Computed values

crystal & space group & system & functional & result \\
\hline
FeVAsO6 & P42nm & - & r2SCAN+U shifted to the HSE06 gap & direct absorption onset at α = 1 μm⁻¹ 3.08 eV; calculated blueshift of the absorption onset from the bandgap 0.12 eV; direct absorption onset at α = 10 μm⁻¹ 3.52 eV; direct contribution to the absorption coefficient at 589 nm 0.00 per μm; ideal solar cell efficiency for a 0.5 μm thick absorber with direct absorption only 3.7 % \\
Sn3Rh2RuMg3 & P-62m & - & r2SCAN meta-GGA & Ru–Sn nearest-neighbor distance 2.70 Å; Rh–Sn nearest-neighbor distance 2.71 Å; Mg–Rh nearest-neighbor distance 2.86 Å \\
Y6SbAs3P2 & C2/m & - & r2SCAN meta-GGA & number of electrons in occupied 4d states per Y atom 1.9; number of electrons in occupied 5s states per Sb atom 1.5; band center ε_5s − EF of occupied Sb states -9.03 eV; number of electrons in occupied 5p states per Sb atom 3.9; band center ε_5p − EF of occupied Sb states -2.07 eV; number of electrons in occupied 4s states per As atom 1.5 \\
Sc2AsTe & P63/mmc & - & r2SCAN meta-GGA & ε′(633 nm) 5.2; absorptive part ε2 of the complex permittivity for 633 nm light 10 \\
Rh2NiW & Pmmn & - & r2SCAN meta-GGA & bulk elastic modulus 294 GPa \\
ordered Sn0.5Ge0.5O2 & Cmmm & - & HSE06 hybrid DFT & calculated bandgap 2.97 eV \\
Rb3GeF7 & P4/mbm & - & HSE06 hybrid DFT & calculated lowest direct bandgap 7.00 eV; calculated band gap including spin-orbit coupling 6.99 eV \\
IrW4Ta5 & P4/mmm & 193Ir Mössbauer parameters & r2SCAN meta-GGA & δ(Ir) relative to metallic Ir 1.39 mm/s \\